DFT results

Compound & Case & Theory & Remark & Result \\
\hline
N(CH$_{3}$)$_{2}$* → CH$_{3}$NCH$_{2}$* + H* on the Al-terminated Al$_{3}$Ta(110) surface & - & r2SCAN+rVV10//rev-vdW-DF2 & the same calculation in rev-vdW-DF2 missed its lab check & activation energy (E$_{a}$) relative to the adsorbed reactant state 1.51 eV \\
the reaction SiI3OC(CH3)(CHC(CH3)(O))* → SiI2OC(CH3)(CHC(CH3)(O))* + I* on Co/Si-terminated CoSi(100) & - & RPBE//rev-vdW-DF2 & a lower, chelated state may have been missed & activation energy (E$_{a}$) relative to the adsorbed reactant state 0.13 eV \\
elementary step Ru(C$_{2}$H$_{5}$)(CO)$_{2}$* + * → Ru(CO)$_{2}$* + C$_{2}$H$_{5}$* on Ru(0001) & - & rev-vdW-DF2 & this method missed its lab check & activation energy (E$_{a}$) relative to the adsorbed reactant state 0.91 eV \\
C4* (star) → CCC* + C* on Rh(111) & star-C4: three bare carbon atoms around a fourth & optB88-vdW//rev-vdW-DF2 & the same calculation in rev-vdW-DF2 missed its lab check & activation energy (E$_{a}$) relative to the adsorbed reactant state 0.63 eV \\
NHN* dissociation to NH* + N* at the (321) surface of molybdenum & - & rev-vdW-DF2 & this method missed its lab check & activation energy (E$_{a}$) relative to the adsorbed reactant state 0.08 eV \\
SiOCH$_{3}$(ads) → CH$_{3}$O(ads) + Si(ads) on Si-terminated NbSi$_{2}$(10$\bar{1}$2) & - & r2SCAN+rVV10//rev-vdW-DF2 & the same calculation in rev-vdW-DF2 missed its lab check & activation energy (E$_{a}$) relative to the adsorbed reactant state 1.11 eV \\
SiFI* dissociation to SiI* + F* on Si-terminated RhSi(011), a MnP-type structure indexed with b < a < c & - & r2SCAN+rVV10//rev-vdW-DF2 & the same calculation in rev-vdW-DF2 missed its lab check & activation energy (E$_{a}$) relative to the adsorbed reactant state 0.61 eV \\
reaction Ir(EtCp)(cod)* → Ir(cyclo[CCH2CH2CHCHCH2CH2CH])(EtCp)* + H* on Ir(111) precovered with 1.2 (EtCp) per nm² & 1.61 nm² cell, cod: 1,5-cyclooctadiene & rev-vdW-DF2 & this method missed its lab check on clean surfaces' barriers & activation energy (E$_{a}$) relative to the adsorbed reactant state 0.67 eV \\
RuCl₂(CO)(ads) → RuCl₂(ads) + CO(ads) on RuAl(100) with Al termination & - & RPBE//rev-vdW-DF2 & the saddle has no imaginary mode on a rigid slab & activation energy (E$_{a}$) relative to the adsorbed reactant state 1.95 eV \\
elementary step Al(CH$_{3}$)$_{3}$* + * → Al(CH$_{3}$)$_{2}$* + CH$_{3}$* on W(110) & - & r2SCAN+rVV10//rev-vdW-DF2 & the same calculation in rev-vdW-DF2 missed its lab check; the saddle is mainly another motion than the bond's breaking & activation energy (E$_{a}$) relative to the adsorbed reactant state 0.08 eV; E$_{a}$,app (from the gas-phase reactant) -2.21 eV \\
reaction Cu(dmap)2* → Cu(CH3N(CH3)CH2CH(CH2)O)(dmap)* + H* on Al-terminated θ-CuAl2(001) precovered with 3.8 CH3 per nm² & 1.83 nm² cell, dmap: 1-dimethylamino-2-propoxide & rev-vdW-DF2 & this method missed its lab check on clean surfaces' barriers; the surface itself rearranges; the layer rearranges into a higher form than its reference, and a lower one may exist; the search may have missed a lower arrangement of the layer & activation energy (E$_{a}$) relative to the adsorbed reactant state 1.50 eV; E$_{a}$,app (from the gas-phase reactant) -3.06 eV \\
the reaction cyclo[CCHCHCHCH]* → cyclo[CCCHCHCH]* + H* on Ni/Si-terminated NiSi(111) & - & RPBE//rev-vdW-DF2 & - & activation energy (E$_{a}$) relative to the adsorbed reactant state 0.88 eV \\
the reaction SiClF* → SiF* + Cl* on Si-terminated CoSi2(111) & - & rev-vdW-DF2 & this method missed its lab check & activation energy (E$_{a}$) relative to the adsorbed reactant state 0.80 eV \\
elementary step CHC(CH)OH* + * → CHCOH* + CH* on Ni(111) & - & r2SCAN+rVV10//rev-vdW-DF2 & the same calculation in rev-vdW-DF2 missed its lab check; the barrier may be too low, as DFT didn't follow the whole path & activation energy (E$_{a}$) relative to the adsorbed reactant state 0.80 eV \\
reaction Al(CH$_{3}$CH(CH$_{2}$)CH$_{3}$)* → Al* + CH$_{3}$CH(CH$_{2}$)CH$_{3}$* on Al/Ir-terminated IrAl(110) & - & optB88-vdW//rev-vdW-DF2 & the same calculation in rev-vdW-DF2 missed its lab check; a much lower path may exist & activation energy (E$_{a}$) relative to the adsorbed reactant state 1.59 eV \\
elementary step SiHF$_{2}$* → SiHF* + F* on the Si-terminated (011) surface of IrSi (axes b < a < c) & - & r2SCAN+rVV10//rev-vdW-DF2 & the same calculation in rev-vdW-DF2 missed its lab check; the saddle has no imaginary mode on a rigid slab; the barrier may be far too high, as the path may not begin at the reactant's lowest pose & activation energy (E$_{a}$) relative to the adsorbed reactant state 0.39 eV \\
the reaction Ta(NH3)I5* → Ta(NH2)I5* + H* on N-terminated ε-TaN(10-11) & - & r2SCAN+rVV10//rev-vdW-DF2 & the same calculation in rev-vdW-DF2 missed its lab check; further bonds break past the saddle & activation energy (E$_{a}$) relative to the adsorbed reactant state 0.33 eV \\
bond scission step c-[C(CH$_{3}$)(SiCl$_{2}$)CHCHCHCH]* → c-[C(CH$_{3}$)(SiCl)CHCHCHCH]* + Cl* on the Sc/Si termination of ScSi(010) (lattice constants c < a < b) & - & RPBE//rev-vdW-DF2 & the top lies below the separated reactants or products & activation energy (E$_{a}$) relative to the adsorbed reactant state 0.02 eV \\
the reaction Ti(N(CH3)2)3(Cp)* → Ti(cyclo[CCHCHCHCH])(N(CH3)2)3* + H* on Si-terminated TiSi(210) (axes b < c < a) & - & rev-vdW-DF2 & this method missed its lab check; the barrier may be too low, as DFT didn't follow the whole path & activation energy (E$_{a}$) relative to the adsorbed reactant state 0.47 eV; E$_{a}$,app (from the gas-phase reactant) -0.71 eV \\
splitting of CH$_{3}$N(CH$_{2}$)CH$_{3}$* into N(CH$_{3}$)$_{2}$* and CH$_{2}$* on Al-terminated γ-TiAl(110) & - & r2SCAN+rVV10//rev-vdW-DF2 & the same calculation in rev-vdW-DF2 missed its lab check; the slab's lower magnetic state isn't used & activation energy (E$_{a}$) relative to the adsorbed reactant state 0.81 eV \\
CH$_{3}$NCH(a) → CH$_{3}$N(a) + CH(a), TiN(100), N/Ti termination & - & rev-vdW-DF2 & this method missed its lab check & activation energy (E$_{a}$) relative to the adsorbed reactant state 1.65 eV \\
Al–ligand bond cleavage in Al(CH$_{3}$CH(CH$_{2}$)CH$_{3}$)2* yielding Al(CH$_{3}$CH(CH$_{2}$)CH$_{3}$)* and CH$_{3}$CH(CH$_{2}$)CH$_{3}$* on the Al/Ni-terminated NiAl(110) slab & - & optB88-vdW//rev-vdW-DF2 & the same calculation in rev-vdW-DF2 missed its lab check; the saddle has no imaginary mode on a rigid slab & activation energy (E$_{a}$) relative to the adsorbed reactant state 0.54 eV \\
decomposition of chemisorbed or physisorbed CH$_{3}$CHNCH$_{3}$ to surface-bound CH$_{3}$CNCH$_{3}$ and H on Al/Sc-terminated Al$_{3}$Sc(111) & - & RPBE//rev-vdW-DF2 & - & activation energy (E$_{a}$) relative to the adsorbed reactant state 0.53 eV; E$_{a}$,app (from the gas-phase reactant) -0.09 eV \\
decomposition of chemisorbed or physisorbed AlHI to surface-bound AlH and I on Al/Co-terminated CoAl(110) & - & optB88-vdW//rev-vdW-DF2 & the same calculation in rev-vdW-DF2 missed its lab check & activation energy (E$_{a}$) relative to the adsorbed reactant state 0.57 eV \\